Calculated properties

MnZnTiO4 in Imma by rigid-ion Morse (force field) -> lowest zone-centre optic mode frequency (negative when imaginary) 121.2 cm-1
ordered ZnSe<sub>0.5</sub>Te<sub>0.5</sub> in R3m, No. 160 by DFT (PBEsol) -> lowest zone-centre optic mode frequency (negative when imaginary) 45.26 cm-1
ordered AgInS<sub>0.5</sub>Se<sub>1.5</sub> in C2, No. 5 by MACE-MPA-0 (machine-learned potential) -> lowest zone-centre optic mode frequency (negative when imaginary) 29.23 cm-1
ordered PbGe<sub>0.5</sub>Si<sub>0.5</sub> in R3m, No. 160 by MACE-MPA-0 (machine-learned potential) -> lowest zone-centre optic mode frequency (negative when imaginary) 21.55 cm-1
TiNbC2 in R-3m by DFT (PBEsol) -> lowest zone-centre optic mode frequency (negative when imaginary) 211.6 cm-1
CsCl-type BeNi, +0.8% biaxial strain in the (001) plane by PET-MAD-S 1.6 (machine-learned potential) -> lowest zone-centre optic mode frequency (negative when imaginary) 486.0 cm-1
rutile (TiO<sub>2</sub>), +1.5% biaxial strain in the (001) plane by SevenNet-l3i5 (machine-learned potential) -> lowest zone-centre optic mode frequency (negative when imaginary) -132.5 cm-1
HfSSe in P2/m, No. 10, +1.5% biaxial strain in the (100) plane by PBE+D3(BJ) -> lowest zone-centre optic mode frequency (negative when imaginary) 55.63 cm-1
ordered NiGe<sub>0.125</sub>Si<sub>0.875</sub> in Pm, No. 6 by GFN1-xTB (tight binding) (remark: doubtful: it relaxed to a cell whose proportions differ from the given one's by over 8%) -> lowest zone-centre optic mode frequency (negative when imaginary) 53.73 cm-1
Ba2ZrSnO6 in P4/mmm by MACE-MPA-0 (machine-learned potential) -> lowest zone-centre optic mode frequency (negative when imaginary) 72.82 cm-1
w-BN in P63mc, +1.5% biaxial strain in the (0001) plane, other dimensions held by GFN1-xTB (tight binding) -> lowest zone-centre optic mode frequency (negative when imaginary) 452.5 cm-1
Mg2ZnO3 in P-3m1, +1% uniaxial strain along [0001] by rigid-ion Morse (force field) -> lowest zone-centre optic mode frequency (negative when imaginary) 153.7 cm-1